DFT results

* OH2 substituting for S in freestanding monolayer 2H-MoS2: hybrid DFT (HSE06) (remark: the same atoms are lower as another defect; not checked against measurements) formation energy when neutral (from O2 gas, H2 gas and α-S) 0.69 eV
* an extra Ag atom in amorphous Al3O3N, charge +1, mean over cells' lowest sites: DFT (r2SCAN) (remark: a learned potential made the glass) Bader charge of Ag 0.51 e, net spin moment 0.0 μB
* the aqueous cleavage of the Sn-O bond of Sn(OH)-OSnOH (a cluster model of SnO) by F⁻, 3 further explicit waters, etchant at 1 mol/L, a path on which the metal first binds the new group: PBE0-D3(BJ)/SMD//B3LYP-D4 (remark: this method missed its lab check; the metal has fewer neighbors than in many solids, so may react far more easily than its film; the metal may hold too few waters; ωB97M-V's barriers on metals are below measured ones; forms with a further bridge, which can be much lower, were left out) Gibbs energy barrier at 25 °C (largest rise from the reactants or any minimum reached first) 27.5 kJ/mol, log10 of the Eyring rate per bond in s⁻¹ (25 °C, 1 mol/L of etchant) 8.0
* amorphous In-Ga-Zn oxide (In:Ga:Zn = 4:1:1), O atom (bonded to 3 In and 1 Ga; 2.39 Å from the defect) at interstitial H (charge -1; as a hydroxyl; nearest metals In at 2.6 Å, In at 2.7 Å, In at 2.8 Å, Zn at 3.2 Å and In at 3.2 Å): LAK on r²SCAN geometries (remark: such values missed their lab check; a learned potential made the glass; it may ionize in a larger cell; metals trap two of the electrons, and in HSE06 such forms are almost never as stable as charge +1) quadrupole coupling C_Q of ¹⁷O -4.77 MHz